crystal  space group  functional  formation energy per atom [eV per atom]
GaRh$_6$Mg$_4$P$_6$  Im$\bar{3}$m  PBEsol  -0.74
CaGeAs  P21/m  r2SCAN+rVV10  -0.75
ScMgBO$_4$  Pnma  r2SCAN  -3.21
rhombohedral zinc metaborate  R-3  HSE06  -2.19